Simulation summary

compound; space group; theory; remark; energy of formation [eV/atom]
PbAg2S2; No. 164; HSE06; -; -0.28
SbGaO3; Pcca; r²SCAN; -; -1.68
AgSi; No. 71; MS-PBEl; -; 0.28
CsSrAlI6; No. 149; PBEsol; -; -1.37
Hf2NbSn; No. 123; rSCAN; doubtful: it includes the strain energy of another functional's geometry; -0.28
Ga2SbSe4; I4/m; PET-OMAD-S (machine-learned potential); -; -0.35
MnFe2Ga3; Cmmm; MS1; doubtful: it includes the strain energy of another functional's geometry; -0.19
ordered SnSe0.5Te0.5; No. 166; PBEsol; -; -0.36
ordered Ir2Ge0.5Si0.5; No. 123; MACE-MPA-0 (machine-learned potential); -; -0.28
V3IrGeSi3; No. 146; r2SCAN+rVV10; -; -0.46
MgCdHgSe3; No. 8; r²SCAN; -; -0.81
Mg4SnSSe4; No. 160; PBEsol; -; -1.10
NaIn3P2Se2; No. 115; PBEsol; -; -0.48
Ta2PtGa3; No. 166; r2SCAN+SOC; -; -0.40
MgZnGeSeS3; No. 1; WC; -; -0.80
In2AsPSe8; P1; vdW-DF-cx; -; -0.18
CoPtNiSi3; No. 160; r2SCAN+rVV10; -; -0.33
BiRhCl6; No. 5; rVV10; -; -0.98
WGaAl2; I4/mmm; PBEsol; -; -0.06
PtCo2Cu3; P-6m2; AM05; doubtful: it includes the strain energy of another functional's geometry; 0.14
Al4NPAs2; No. 38; vdW-DF; doubtful: it includes the strain energy of another functional's geometry; -0.63
Mo3B4; No. 71; PBEsol; -; -0.49
Y2GaSb4; No. 115; optB88-vdW; -; -0.62
B2NP; No. 122; LDA; doubtful: it includes the strain energy of another functional's geometry; -0.62
Zr2Au4ZnAl; No. 164; PBEsol; -; -0.55
GeBiF5; No. 15; vdW-DF3-opt1; doubtful: it includes the strain energy of another functional's geometry; -2.28
Ca6MgCd3InGa; No. 107; r2SCAN+D3(BJ); -; -0.38
CoNi2; No. 139; optB88-vdW; -; -0.01
Zn6Se5O; P31m; HSE06; doubtful: it includes the strain energy of another functional's geometry; -0.92
Sr4Au6GaSi; No. 42; r²SCAN; -; -0.75
ordered CaI0.5Cl1.5; No. 8; r2SCAN+rVV10; -; -2.60
PtAl6Ge2; No. 189; LDA; -; -0.30